Calculated properties

| crystal | space group | theory | magnetic moment [μB per atom] |
|---|---|---|---|
| trigonal Fe₃Co₂Ni | No. 164 | PBEsol | 2.11 |
| tetragonal TiAuCu₂ | No. 123 | rVV10 | 0.13 |